Simulation summary

Task: estimate the DFT-r2SCAN result for an In atom (neighbours O at 2.11, 2.18, 2.20, 2.21, 2.33 and 2.49 Å; nearest metal Ga at 3.11 Å; 4.25 Å from the defect) at an O vacancy holding one H (charge 0; as H on metal; the missing O was bonded to 2 In and 1 Ga; nearest metals Ga at 1.9 Å, In at 2.3 Å, Zn at 2.7 Å, In at 2.7 Å and In at 3.6 Å) in amorphous InGaZnO<sub>4</sub> generated with a cooling rate of 270 K/ps (remark: not checked against measurements; a learned potential made the glass; it may ionize in a larger cell; this method's Ga and In couplings were 30 to 70% too small in two measured radicals; the isotropic part lacks core polarization; this form is never the stable one in HSE06).
Answer: isotropic ¹¹⁵In hyperfine coupling 216 MHz, principal ¹¹⁵In hyperfine value (smallest in size) 213 MHz, principal ¹¹⁵In hyperfine value (middle in size) 213 MHz and principal ¹¹⁵In hyperfine value (largest in size) 221 MHz